Calculated properties

compound; symmetry; system; functional; remark; result
diamond-cubic Ge; Fd-3m; Ru on Ge's site, at the measured lattice, charge -1, spin 1/2, about C3v symmetry, nucleus: Ge with 4 Ge at 2.44 to 2.45 Å, 10.16 Å from the atom with the most spin, mean of 3 alike; PBEsol on HSE06 geometries; sensitive to the k-mesh; ∫(ρ↑ − ρ↓) dV over the atom's Voronoi cell 0.008 electrons
m-HfO₂; -; Sr-on-Hf substitution complexed with a Si-on-Hf substitution (Sr_{Hf}–Si_{Hf}), charge -1, spin 1/2, about C1 symmetry, nucleus: Hf with 7 O at 1.99 to 2.27 Å, 2.16 Å from the atom with the most spin; PBEsol on HSE06 geometries; this charge is never the stable one; ∫(ρ↑ − ρ↓) dV over the atom's Voronoi cell -0.009 electrons
3C-SiC; F-43m; C on Si's site next to N on C's site, 3C polytype, charge 0, spin 1/2, about C3v symmetry, nucleus: Si with 4 C at 1.87 to 1.94 Å, 3.05 Å from the atom with the most spin, mean of 6 alike; r2SCAN on HSE06 geometries; -; ∫(ρ↑ − ρ↓) dV over the atom's Voronoi cell 0.019 electrons
diamond cubic Si; Fd3̄m, No. 227; Cr interstitial complexed with a substitutional Au dopant (Crᵢ–Au_{Si}), charge 0, spin 3/2, about C3v symmetry, nucleus: Cr with 9 Si at 2.51 to 2.75 Å and 1 Au at 2.61 Å, part of the defect and with the most spin; r2SCAN on HSE06 geometries; "may be spin-contaminated; sensitive to the k-mesh"; ∫(ρ↑ − ρ↓) dV over the atom's Voronoi cell 3.406 electrons
β-Si₃N₄; -; Rh-on-Si substitution (Rh_{Si}), charge -1, spin 1, about C1 symmetry, nucleus: Si with 4 N at 1.66 to 1.75 Å, 3.11 Å from the atom with the most spin; PBEsol on HSE06 geometries; -; ∫(ρ↑ − ρ↓) dV over the atom's Voronoi cell 0.018 electrons
HfZrO₄; Pc, No. 7; Zr-site vacancy complexed with a W-on-Hf substitution (V_{Zr}–W_{Hf}), polar orthorhombic phase, Hf and Zr in alternate (001) planes, charge -1, spin 1/2, about C1 symmetry, nucleus: Hf with 7 O at 2.01 to 2.29 Å, 2.12 Å from the atom with the most spin; HSE06; this charge is never the stable one; "∫(ρ↑ − ρ↓) dV over the atom's Voronoi cell -0.010 electrons; s contribution to the site's PAW-sphere spin magnetisation -0.001 electrons; d-orbital spin population in the atom's PAW sphere -0.009 electrons"
zinc-blende SiGe; F4̄3m, No. 216; O interstitial complexed with a F interstitial (Oᵢ–Fᵢ), an ordered alloy, charge 0, spin 1/2, about Cs symmetry, nucleus: Si with 1 O at 1.62 Å, 1 F at 1.69 Å and 2 Ge at 2.37 Å, 2.85 Å from the atom with the most spin; HSE06; "this charge is never the stable one; sensitive to the k-mesh"; "∫(ρ↑ − ρ↓) dV over the atom's Voronoi cell 0.085 electrons; s contribution to the site's PAW-sphere spin magnetisation -0.001 electrons; site-projected net spin of p character (PAW sphere) 0.012 electrons; d-orbital spin population in the atom's PAW sphere 0.011 electrons"
cubic Y₂O₃; -; Ge-on-Y substitution complexed with a Ca-on-Y substitution (Ge_{Y}–Ca_{Y}), charge +1, spin 1/2, on the Y site with 6 O at a mean 2.28 Å and the Y site with 6 O at a mean 2.28 Å, about C1 symmetry, nucleus: Y with 6 O at 2.24 to 2.36 Å, 4.95 Å from the atom with the most spin; DD-PBE0 on HSE06 geometries; -; ∫(ρ↑ − ρ↓) dV over the atom's Voronoi cell 0.001 electrons
sinoite (Si₂N₂O); -; Mn-on-Si substitution (Mn_{Si}), charge 0, spin 3/2, about C1 symmetry, nucleus: Si with 1 O at 1.62 Å and 3 N at 1.72 to 1.73 Å, 3.13 Å from the atom with the most spin; HSE06; -; "∫(ρ↑ − ρ↓) dV over the atom's Voronoi cell 0.010 electrons; s contribution to the site's PAW-sphere spin magnetisation 0.003 electrons; site-projected net spin of p character (PAW sphere) 0.005 electrons; d-orbital spin population in the atom's PAW sphere 0.002 electrons"
monoclinic ZrO₂; P2₁/c, No. 14; Ta-on-Zr substitution complexed with a Sc-on-Zr substitution (Ta_{Zr}–Sc_{Zr}), charge -1, spin 1/2, about C1 symmetry, nucleus: Zr with 7 O at 2.05 to 2.28 Å, 3.45 Å from the atom with the most spin; HSE06; -; "∫(ρ↑ − ρ↓) dV over the atom's Voronoi cell 0.012 electrons; s contribution to the site's PAW-sphere spin magnetisation 0.003 electrons; d-orbital spin population in the atom's PAW sphere 0.009 electrons"
hexagonal La₂O₃; P3̄m1, No. 164; O-site vacancy complexed with an Al-on-La substitution (V_{O}–Al_{La}), charge -2, spin 1, on the O site with 4 La at a mean 2.39 Å, about C1 symmetry, nucleus: La with 7 O at 2.31 to 2.75 Å, 8.73 Å from the atom with the most spin; PBEsol on HSE06 geometries; "the ground state is unsure; probably depends on the cell's size"; ∫(ρ↑ − ρ↓) dV over the atom's Voronoi cell 0.012 electrons
HfSiO₄; I4₁/amd, No. 141; P-on-Si substitution complexed with a F-on-O substitution (P_{Si}–F_{O}), charge -1, spin 1/2, about C1 symmetry, nucleus: Hf with 8 O at 2.04 to 2.29 Å, 3.46 Å from the atom with the most spin; PBEsol on HSE06 geometries; this charge is never the stable one; ∫(ρ↑ − ρ↓) dV over the atom's Voronoi cell 0.007 electrons
cassiterite (SnO₂); -; O-site vacancy complexed with a Zn-on-Sn substitution (V_{O}–Zn_{Sn}), charge +1, spin 1/2, about Cs symmetry, nucleus: Sn with 6 O at 2.01 to 2.08 Å, 4.72 Å from the atom with the most spin; HSE06; -; ∫(ρ↑ − ρ↓) dV over the atom's Voronoi cell 0.000 electrons